Computed values

Task: estimate the HSE06 on r2SCAN+rVV10 geometries result for scandium substituting for titanium at the 180-degree domain wall on (100) in tetragonal BaTiO3 (a and b fixed to the SrTiO3 lattice, q = -1, defect site (0.5, 0.5, 0.5) in the paraelectric reference cell, 65 Å² of wall per defect, wall kept planar as it moves) (remark: not checked against measurements; uncorrected for its images' field, which can attract the wall; may not be converged with the cell's length).
Answer: barrier for the wall to step through the defect (easier direction) 0.206 eV, barrier for the wall to step through the defect (harder direction) 0.206 eV, highest overall climb for the wall to pass the defect (easier direction) 0.467 eV and highest overall climb for the wall to pass the defect (harder direction) 0.468 eV

Q: What does PBEsol on r2SCAN geometries give for Y migration by the vacancy mechanism in Pd2Si in P-62m (on Pd's site, paired with a vacancy of Pd, rich limits set by the pure elements or spontaneous vacancies, ignoring other compounds) (remark: the same calculation in r2SCAN missed its lab check; diffusion in real samples may be far faster)?
A: The activation energy of diffusion with equilibrium vacancies (Pd-rich) is 2.91 eV and the activation energy of diffusion with equilibrium vacancies (Si-rich) is 1.76 eV.

Q: What does rev-vdW-DF2 give for the band of the rock of CH3 bonded to In (the lower in wavenumber of 2 such; 2 modes per cell) at the reacting site after the step Hf-O-H* + InMe3 → Hf-O-InMe2* + CH4 (earlier: HfCl4 binds at O-H and loses Cl as HCl, then H2O replaces the grafted group's Cl with OH, releasing HCl (three times)) on OH-terminated α-cristobalite SiO2(101) with 4.9 single Si-OH groups per nm² (1.6 nm² surface cell) (remark: not checked against measurements; the product may have lower forms; less sure, as it couples to atoms that were held)?
A: The infrared intensity (per cell, field normal to the surface) is 3.0 km/mol.

Task: estimate the r2SCAN result for an O atom (bonded to 2 Ga and 1 Zn; 3.42 Å from the defect) at interstitial H (charge +1; as a hydroxyl; nearest metals Ga at 2.4 Å, Zn at 2.6 Å, Ga at 2.7 Å, Ga at 3.3 Å and In at 3.4 Å) in amorphous In-Ga-Zn-O (In:Ga:Zn = 1:2:1) (remark: not checked against measurements; a learned potential made the glass; without the cell's charged background, about 0.2 eV higher per unit of positive charge; with the core hole its sign may differ).
Answer: initial-state O 1s binding-energy shift (relative to its element's mean in the defect-free film) 0.28 eV and initial-state O 1s binding-energy shift (relative to the same atom without the defect) 0.13 eV

Q: What does r2SCAN give for Si2N2O in Cmc21 (sinoite structure, axes c < b < a, in shear on (001) along [110], other stresses relaxed)?
A: The shear modulus (at small strain) is 76 GPa.

Q: What does LAK with a full core hole on r2SCAN geometries give for an O atom (neighbours In at 2.11 Å (which has 5 O), In at 2.12 Å (6 O), In at 2.29 Å (5 O), In at 2.57 Å (6 O); 2.57 Å from the defect) at an O vacancy (charge 0; the missing O was bonded to 3 In; nearest metals In at 1.6 Å, In at 1.9 Å, In at 2.3 Å, In at 3.3 Å and In at 3.5 Å) in amorphous In-Ga oxide (In:Ga = 2:1) (remark: such values missed their lab check; a learned potential made the glass)?
A: The shift of the onset of the O K-edge absorption (relative to the same atom without the defect) is -0.35 eV and the shift of the centroid of the O K-edge absorption (relative to the same atom without the defect) is -0.10 eV.

Q: What does DD-r2SCAN give for a complex of an O vacancy and a C substitutional on O (V_{O}–C_{O}) in monoclinic HfO2 in P21/c (O sites: CN = 4 to Hf, d_avg = 2.20 Å, and CN = 3 to Hf, d_avg = 2.08 Å, M = 1 μB (q = +1), 0 μB (q = 0)) (remark: one charge is never the lowest (negative U); such values missed their lab check)?
A: The relaxation energy (charge +1, from the geometry of charge 0) is 1.04 eV, the Huang Rhys factor (charge +1, from the geometry of charge 0) is 33, the effective phonon energy (charge +1, along the +1/0 configuration coordinate) is 26 meV, the relaxation energy (charge 0, from the geometry of charge +1) is 1.09 eV, the Huang Rhys factor (charge 0, from the geometry of charge +1) is 32 and the effective phonon energy (charge 0, along the +1/0 configuration coordinate) is 28 meV.

Task: estimate the PBEsol ΔSCF on r2SCAN+rVV10 geometries result for a surface O atom (bonded to 2 Ga, and to Ga of the adsorbate; 0.3 Å above the adsorbate-free surface's top heavy atom) beside reacted GaMe3 (split into C2H6Ga (on O) and CH3 (on Ga)) on clean (010) surface of β-Ga2O3 (adsorption density 0.73 nm⁻²) (remark: its lab check passed, but had no case like this; the surface is metastable, as it has a lower form; other products may be lower).
Answer: core-level O 1s binding energy (from the vacuum level of the adsorbate-free surface, calibrated to one measured line) 537.31 eV and core-level O 1s binding-energy shift (relative to the substrate's own line) 0.88 eV

Task: estimate the ωB97X-D3(BJ) result for the gas-phase insertion reaction of SiHCl with NiCl2 giving Ni(SiHCl2)Cl (remark: spin-contaminated).
Answer: transition-state entropy at 298 K and 1 bar (relative to the separated reactants, singlet path) -159.5 J/(mol K) and zero-point contribution to the transition-state enthalpy (relative to the separated reactants, singlet path) 6.9 kJ/mol

Q: What does RPBE ΔSCF on r2SCAN+rVV10 geometries give for a surface Mo atom (bonded to 10 Mo, and to N and Si of the adsorbate; 0.2 Å above the adsorbate-free surface's top heavy atom; one of 2 alike) beside intact adsorbed SiH2(NHtBu)2 on pristine Mo(110) (adsorption density 0.65 nm⁻²) (remark: its lab check passed, but had no case like this; at best metastable, as a reacted form is lower)?
A: The core-level Mo 3d5/2 binding energy (from the Fermi level, calibrated to one measured line) is 227.81 eV and the core-level Mo 3d5/2 binding-energy shift (relative to the substrate's own line) is -0.09 eV.

Q: What does r2SCAN give for Cl-doped Σ5 (210)[001] symmetric tilt grain boundary of bcc W (one solute per 0.90 nm² of boundary area) (remark: only its sign was checked against measurements; the fracture surfaces are metastable)?
A: The Rice-Wang change in the work of separation per solute atom (negative if embrittling) (solute at its most stable site on either fracture surface) is -4.69 eV and the change in the work of separation per area (solute at its most stable site on either fracture surface) is -0.84 J/m².

Task: estimate the DD-r2SCAN result for a complex of a C vacancy and an Al substitutional on Si (V_{C}–Al_{Si}) in 4H-SiC in P63mc (hk configuration, C(h) and Si(k) sites, total magnetic moment 1 μ_B for q = 0 and 0 μ_B for q = -1) (remark: the spin is unsure; a lower electronic state was found; such values missed their lab check).
Answer: emission width at 0 K (hole capture at charge -1) 0.42 eV

Task: estimate the r2SCAN ΔSCF on r2SCAN+rVV10 geometries result for a surface O atom (bonded to 2 Ti, and to Zr of the adsorbate; level with the adsorbate-free surface's top heavy atom; one of 2 alike) beside intact adsorbed ZrCl4 on bare anatase TiO2(101) (coverage 0.86 per nm²) (remark: its lab check passed, but had no case like this).
Answer: core-level O 1s binding energy (from the vacuum level of the adsorbate-free surface, calibrated to one measured line) 535.75 eV, core-level O 1s binding-energy shift (relative to the substrate's own line) 0.17 eV, initial-state part of the O 1s shift (relative to the substrate's own line) -0.01 eV and final-state (screening) part of the O 1s shift (relative to the substrate's own line) 0.18 eV

Q: What does r2SCAN give for an In atom (bonded to 5 O; to 6 O without the defect; 2.00 Å from the defect) at an O vacancy (charge +2; the missing O was bonded to 4 In; nearest metals In at 2.0 Å, In at 2.6 Å, In at 2.6 Å, In at 2.7 Å and In at 3.6 Å) in amorphous In-Ga-Zn oxide (In:Ga:Zn = 4:1:1) (remark: such values missed their lab check, which had only other elements; a learned potential made the glass; includes a lasting rearrangement of the glass)?
A: The quadrupole coupling C_Q of ¹¹⁵In is -243 MHz and the field-gradient asymmetry η is 0.40.

Q: What does rev-vdW-DF2 give for nitrogen interstitial in the subsurface region of NiAl(100) (Al-terminated) (1.5 N atoms/nm², lowest-energy site within 2.15 Å below the surface)?
A: The largest displacement of a host atom is 0.60 Å and the strain energy of the host lattice is 0.71 eV.

Q: What does HSE06 give for a complex of H in an interstitial position and a lattice vacancy (H_{i}–V_{Ge}) in Ge (at the measured lattice, charge -2, spin 1/2, about Cs symmetry, nucleus: H with 1 Ge at 1.55 Å, part of the defect, 2.64 Å from the atom with the most spin) (remark: probably depends on the cell's size; sensitive to the k-mesh)?
A: The isotropic ¹H hyperfine coupling a is -0.96 MHz, the axial ¹H hyperfine coupling b (A∥ = a + 2b) is -1.58 MHz and the net spin on the atom (in its Voronoi cell) is 0.027 electrons.